Simulation summary

CdI2, Tl_Cd center in a sheet, 1 in 12
functional: BLYP+D3(BJ)
ionisation energy: 5.54 eV

Ge2Sc2SeTe4 (Cm)
functional: WC
calculated E_g^dir: 1.065 eV